Computed values

Compound	System	Method	Remark	Result
ZrSe2(0001)/Sr2GeSe4(010) heterojunction	-	r2SCAN+rVV10 with HSE06 band edges	-	valence offset (film less substrate) -0.35 eV; conduction offset (film less substrate) -2.13 eV
TiSi(210)/ZrGeO4(001)	-	r2SCAN+rVV10	-	shortest distance across 1.99 Å; interface dipole 0.26 eV
AlB2-type YSi2(10-10)/LaSF(001)	-	r2SCAN+rVV10	-	shortest distance across 2.87 Å; interface dipole -0.09 eV
InGaSb2 covered by amorphous Y0.8Si0.2O1.6	-	dielectric-dependent PBE0	a learned potential made the glass; this method failed its lab check	computed insulator gap 6.270 eV
junction between Cd0.875Mg0.125S0.9375Se0.0625 and ZnS0.3125Se0.125Te0.5625 on a (001) MgS0.1875Se0.8125 substrate	-	HSE06 + SOC	-	electron barrier from the first layer into the second 0.794 eV; hole barrier from the first layer into the second -1.131 eV; computed first layer's gap 2.261 eV; computed second layer's gap 1.924 eV
Sr2Si(001)/Bi2TeO6(010)	-	r2SCAN+rVV10	-	work of separation 2.36 J/m²; shortest distance across 1.72 Å; interface dipole -3.22 eV
Hf3Si2/Si(001) stack, with segregated P	-	r2SCAN with HSE06 band edges	this method failed its lab check	electron barrier 0.27 eV; hole barrier 0.85 eV
Pnma PdGe(011) on I4/mmm NbGa3(001)	-	r2SCAN+rVV10	-	work of separation 2.17 J/m²; shortest distance across 2.55 Å; contact potential 0.29 eV
H interstitial at the interface between Si0.5Ge0.5 and the Ge(001) substrate	incorporated dose: 1.55x10^14 at/cm2	HSE	the alloy is an ordered stand-in	energy relative to the main interface site (as an interstitial, in the interior of Ge) 0.14 eV; energy relative to the main interface site (as an interstitial, in the interface) 0.00 eV; energy relative to the main interface site (as an interstitial, in the interior of Si0.5Ge0.5) -0.03 eV
amorphous Al2O3–crystalline Tc interface, with 2 O/nm² at the interface	-	r²SCAN	a learned potential made the glass; this method failed its lab check	effective work function 4.701 eV
NiGe/Ga2AsSb(001) stack	-	r²SCAN	-	interface energy 0.98 J/m²
Rb2S3(100)/As2Se3(010)	-	r2SCAN+rVV10	-	work of separation 0.29 J/m²; shortest distance across 2.98 Å; interface dipole 0.20 eV
Ni3Si(110)/CuInTe2(110) contact	-	r2SCAN+rVV10 with HSE06 band edges	this method failed a lab check: a barrier's change between two metals on one substrate	electron barrier 0.31 eV; hole barrier 0.52 eV
YRh2 on diamond(001)	-	r2SCAN with HSE06 band edges	this method failed its lab check	electron barrier 3.94 eV; hole barrier 1.36 eV
NiSi2/Si(110) stack, with segregated Ga	-	r²SCAN	-	interface energy 0.78 J/m²
LaSe(100)/Ca3PN(100) contact	-	r2SCAN+rVV10 with HSE06 band edges	this method failed a lab check: a barrier's change between two metals on one substrate	electron barrier 0.45 eV; hole barrier 1.17 eV